DFT results

Q: What does optB88-vdW give for Y8O5N [C222] (remark: doubtful: it includes the strain energy of another functional's geometry)?
A: The energy of mixing from Y4N3 and Y4O3 in the I4/mmm structure is -14.90 meV/atom.

Task: estimate the TM result for Y8ON5 [Cmmm] (remark: doubtful: it includes the strain energy of another functional's geometry).
Answer: energy of mixing from Y4N3 and Y4O3 in the I4/mmm structure -9.970 meV/atom